{"formula": "thermal atomic layer deposition of Mo on the (321) face of molybdenum from bis(η6-ethylbenzene)molybdenum(0) and then O3", "case": "doses: 10 Pa for 2 s then 100 Pa for 10 s, with 5 s purges, PhEt: ethylbenzene", "xc": "a mean-field microkinetic model on r2SCAN+rVV10//rev-vdW-DF2 (worse than guessing on published processes)", "remark": "this model missed its lab check; the growth of metal is probably false, as such processes give oxides; every site acts as a step edge in the model; the precursor already loosens a ligand as it lands; the model has no sink for the precursor's carbon, so any that stays limits growth; saturation is unsure, as dense layers rebuild the surface; no growth of Mo, with solid MoO2 favoured; that may be false, as this functional puts deposition too far uphill; the lack of growth may be false, as a ligand can't leave in the model", "net Mo growth per cycle (100 °C) [atoms/nm²]": 0.00, "net Mo growth per cycle (200 °C) [atoms/nm²]": 0.00, "net Mo growth per cycle (300 °C) [atoms/nm²]": 0.00}
{"formula": "reaction AlCpI2* → AlCpI* + I* on Al/Cu-terminated η2-CuAl(001) (axes b < c < a)", "xc": "harmonic transition-state theory on optB88-vdW//rev-vdW-DF2", "remark": "the same calculation in rev-vdW-DF2 missed its lab check on barriers; the barrier may be too low, as DFT didn't follow the whole path", "log10 of the reaction probability per collision from the gas (300 °C)": 0.0}
{"formula": "reaction Rh(acac)(cod)* → Rh(cod)* + acac* on Rh(111) precovered with 4.5 C2H5 per nm²", "case": "1.57 nm² cell, acac: acetylacetonate, cod: 1,5-cyclooctadiene", "xc": "harmonic transition-state theory on RPBE//rev-vdW-DF2", "remark": "the barrier may be too high, as the path starts above the reactants' lowest state; may be too fast, as any rise to the separated fragments isn't counted; the reactant is unbound in this method, so this means little", "log10 of the forward rate constant in s⁻¹ (200 °C)": -33.0, "log10 of the forward rate constant in s⁻¹ (300 °C)": -25.5, "log10 of the forward rate constant in s⁻¹ (400 °C)": -20.1}
{"formula": "clean β-Si3N4(10-10) surface", "case": "C atom (in CH3; bonded to 3 H, and to Si of the surface; one of 2 alike) of reacted AlMe3 (split into CH3Al (on N) and 2 × CH3 (on Si)), at a coverage of 0.76/nm²", "xc": "r2SCAN ΔSCF on r2SCAN+rVV10 geometries", "remark": "its lab check passed, but had no case like this; other products may be lower", "core-level C 1s binding energy (from the vacuum level of the adsorbate-free surface, calibrated to one measured line) [eV]": 290.11}
{"formula": "free-standing (11-20) film of 9 cation layers cut from hexagonal (P-3m1) La2O3", "case": "hkl relative to a 3.9 Å × 3.9 Å × 6.1 Å cell, unpassivated", "xc": "r2SCAN+rVV10", "remark": "not checked against measurements", "mean bond length in cation layer 1 (counted from the surface, mean of both faces) [Å]": 2.330, "mean bond length in cation layer 2 (counted from the surface, mean of both faces) [Å]": 2.466, "mean bond length in cation layer 3 (counted from the surface, mean of both faces) [Å]": 2.454, "mean bond length in cation layer 4 (counted from the surface, mean of both faces) [Å]": 2.446, "mean bond length in cation layer 5 (counted from the surface, mean of both faces) [Å]": 2.450}
{"formula": "C diffusion along the Σ27 (115)[1-10] symmetric tilt grain boundary in fcc Cu", "xc": "GGA-PBEsol", "remark": "the same calculation in r2SCAN missed its lab check", "energy of the substitutional C above the most stable state of C there [eV]": 0.87, "energy of the interstitial C above the most stable state of C there [eV]": 0.00}
{"formula": "gas-phase dissociative electron attachment e⁻ + Co(CO)(NO)(PMe3) → Co(CO)(NO)⁻ + PMe3", "xc": "B2GP-PLYP-D3(BJ)//ωB97X-D3(BJ)", "remark": "not checked against measurements", "thermochemical threshold energy at 0 K [eV]": 0.45}
{"formula": "amorphous indium gallium zinc oxide with an atomic ratio of In:Ga:Zn = 1:1:2", "case": "Ga atom (bonded to 4 O; to 5 O without the defect; 3.23 Å from the defect) at interstitial H (charge +1; as a hydroxyl; nearest metals Ga at 2.5 Å, Zn at 2.6 Å, Ga at 2.7 Å, In at 2.7 Å and In at 2.8 Å)", "xc": "HSE06 on r2SCAN geometries", "remark": "such values missed their lab check; a learned potential made the glass; includes a lasting rearrangement of the glass", "quadrupole coupling C_Q of ⁷¹Ga [MHz]": -22.0}
{"formula": "initial complex formed between RuOF4 and H2O2 in the gas phase before protolytic cleavage to RuO(OOH)F3 and HF", "case": "spin multiplicity 1", "xc": "ωB97M-V//ωB97X-D3(BJ) (ωB97X-V for some structures)", "remark": "not checked against measurements", "enthalpy at 298 K relative to the separated reactants [kJ/mol]": -50.5}
{"formula": "hydroxylated α-Al2O3(1-102), with 4.1 terminal OH and 4.1 bridging OH per nm²", "case": "ordered monolayer of the aminosilane C14H16F17NSi (O-H* + R-SiMe2(NMe2) → O-SiMe2R* + HNMe2, R = 1H,1H,2H,2H-perfluorodecyl), 2.05 molecules per nm², 1 per cell", "xc": "rev-vdW-DF2", "remark": "this kind of calculation missed its lab check", "monolayer thickness (from the uncoated surface's top atom to the molecules', not counting H) [Å]": 10.3}
{"formula": "CH3 adsorbed on Al-terminated RuAl(100) precovered with 1.9 dmbd per nm²", "case": "1.61 nm² cell, dmbd: 2,3-dimethylbutadiene", "xc": "optB88-vdW//rev-vdW-DF2", "remark": "the same calculation in rev-vdW-DF2 missed its lab check on clean surfaces", "adsorption energy (negative if bound) [eV]": -2.38}
{"formula": "gas-phase ligand exchange NbCp(CO)4 + Al(CH3)3 → Nb(CH3)(CO)4 + Al(CH3)2Cp", "xc": "PBE0-D3(BJ)//ωB97X-D3(BJ)", "remark": "not checked against measurements; the saddle lies below the separated products; part of the path wasn't followed, so the barrier may be higher", "transition-state enthalpy at 298 K (relative to the separated reactants, singlet path) [kJ/mol]": 147.2}
{"formula": "I loss from adsorbed SiH2I2 to give SiH2I* and I* on the Ni/Si termination of NiSi(111) after preadsorption of 8.6 CO/nm²", "case": "in-plane cell area 1.16 nm²", "xc": "r2SCAN+rVV10//rev-vdW-DF2", "remark": "the same calculation in rev-vdW-DF2 missed its lab check on clean surfaces' barriers; the surface itself rearranges; it may split as it lands; the layer rearranges into a higher form than its reference, and a lower one may exist", "activation barrier from the adsorbed reactant [eV]": 2.48}
{"formula": "the gas-phase insertion Si(CH3)4 + SiCl2 → CH3Si(CH3)2SiCl2CH3", "xc": "PW6B95-D3(BJ)//ωB97X-D3(BJ)", "reaction enthalpy at 298 K [kJ/mol]": -152.6}
{"formula": "a-InGaZnO4 slab with a surface OH concentration of 6.9 per nm²", "case": "reaction OH* + EtOH → OEt* + H2O (surface group's replacement), in-plane supercell area of 1.16 nm²", "xc": "r2SCAN+rVV10", "remark": "one patch of a glass that a learned potential made; so low a frequency is only rough", "lower bound on the transition state's imaginary frequency [cm-1]": 163}
{"formula": "ZnSe (zinc monoselenide)", "sg": "F-43m, cubic", "case": "mode I cleavage on (111), cut with steps, periodic cell with sides 8.02 and 8.02 Å and included angle 60°", "xc": "HSE06 on r2SCAN geometries", "remark": "not checked against measurements; may depend on the slab's thickness", "relaxed work of separation (both faces together, for the lowest structure found in r2SCAN) [J/m²]": 1.113}
{"formula": "near-interfacial V_O in an amorphous ZrO2/SiO2 bilayer, both layers amorphous", "case": "layer: amorphous ZrO2, distance from interface 2: 3.0 Å, bonded atoms: 4 Zr", "xc": "TASK", "remark": "one site in one model; shallow levels aren't counted; a lower structure may be missing", "stable charge with the Fermi level at the VBM of amorphous ZrO2 [e]": 2, "stable charge with the Fermi level at the CBM of amorphous ZrO2 [e]": 0.00}
{"formula": "c-diindium trioxide", "case": "v_In-Sn_In associate, on In bonded to 6 O at 2.18 Å on average and In bonded to 6 O at 2.19 Å on average, magnetization 1 μB per cell at charge -1 and 0 μB per cell at charge -2, not the lowest-energy form at charge -2", "xc": "HISS + one-dimensional multiphonon theory with HSE06 coupling", "remark": "one charge is never the lowest (negative U); the host also self-traps holes; from an extrapolated curve; other routes probably dominate; such values missed their lab check badly, and real capture can be far faster", "direct multiphonon capture cross-section at 300 K (hole capture at charge -2) [cm²]": 3.4e-15}
{"formula": "amorphous Ga-Zn oxide (Ga:Zn = 1:5)", "case": "12 Ga atoms, defect-free, quenched sample 7", "xc": "r2SCAN with semicore states", "remark": "such values missed their lab check; a learned potential made the glass", "mean size of the quadrupole coupling C_Q of ⁷¹Ga (over all) [MHz]": 16.9, "mean size of the quadrupole coupling C_Q of ⁷¹Ga (over the 11 bonded to 4 O) [MHz]": 17.0}
{"formula": "amorphous Ga-Zn oxide (Ga:Zn = 5:1)", "case": "Ga atom (with a share of the trapped electrons; neighbours O at 1.84, 1.93 and 2.10 Å; nearest metal Ga at 2.49 Å; 1.67 Å from the defect) at an O vacancy (charge 0; the missing O was bonded to 3 Ga; nearest metals Ga at 1.2 Å, Ga at 1.7 Å, Ga at 2.6 Å, Ga at 3.1 Å and Ga at 3.1 Å)", "xc": "r2SCAN ΔSCF", "remark": "not checked against measurements; a learned potential made the glass; includes a lasting rearrangement of the glass", "core-level Ga 2p binding-energy shift (relative to its element's mean in the defect-free film) [eV]": -0.22}
{"formula": "a single Al adatom at an A step (with a square microfacet) of Hf(0001)", "xc": "transition-state theory on PBEsol", "remark": "the same calculation in r2SCAN+rVV10 missed its lab check on barriers", "rate per path of descending the step by a hop (25 °C) [s⁻¹]": 5.4e-06, "rate per path of descending the step by a hop (100 °C) [s⁻¹]": 0.023, "rate per path of descending the step by a hop (250 °C) [s⁻¹]": 300, "rate per path of descending the step by a hop (400 °C) [s⁻¹]": 59000}
{"formula": "O vacancy with 2 H atoms added near the interface between orthorhombic HfO2(100) and amorphous SiO2", "case": "0.7 Å beyond interface 1, inside orthorhombic HfO2", "xc": "r²SCAN", "remark": "one site in one model; a metastable level in HSE06; the passivant doesn't stay bonded at the defect; its depth differs with its charge; the same calculation in HSE06 missed its lab check", "transition level above valence band of orthorhombic HfO2 (+4/+3) [eV]": 2.78, "transition level above valence band of orthorhombic HfO2 (+3/+2) [eV]": 0.58}
{"formula": "amorphous In-Ga oxide (In:Ga = 1:5)", "case": "O atom (bonded to 1 In and 2 Ga; 2.78 Å from the defect) at an O vacancy (charge +2; the missing O was bonded to 3 Ga; nearest metals Ga at 1.4 Å, Ga at 2.2 Å, Ga at 2.4 Å, Ga at 3.4 Å and Ga at 3.5 Å)", "xc": "LAK on r2SCAN geometries", "remark": "such values missed their lab check; a learned potential made the glass; the structure isn't a minimum in HSE06; includes a lasting rearrangement of the glass", "quadrupole coupling C_Q of ¹⁷O [MHz]": -5.09}
{"formula": "clean, dimerized Si0.5Ge0.5(100) with p(2x2) dimer buckling", "case": "C atom (in C9H17HfN2; bonded to 3 H and N; one of 4 alike) of reacted HfCp(NMe2)3 (split into C9H17HfN2 (on Ge) and C2H6N (on Si)), at a coverage of 0.82/nm²", "xc": "PBEsol ΔSCF on r2SCAN+rVV10 geometries", "remark": "not checked against measurements; one random arrangement of the alloy; other products may be lower", "core-level C 1s binding-energy shift (relative to C bonded to 3 H and N in gaseous HfCp(NMe2)3) [eV]": 0.30}